DFT results

With r²SCAN+rVV10, we obtain for the Co monomer on Al(111) with a quarter of the first-layer atoms replaced by In (remark: the adatom is metastable, as it's lower once it enters or rearranges the surface; functionals disagree on its spin; the added element's arrangement is assumed) a shortest distance to an Al atom at the most stable adsorption site of 2.34 angstrom, an adsorption height at the most stable site, measured from the clean surface's topmost atom of 0.33 angstrom and a magnitude of the Hirshfeld atomic spin population N↑ − N↓ of the adatom at the minimum-energy site of 1.49 μ_B.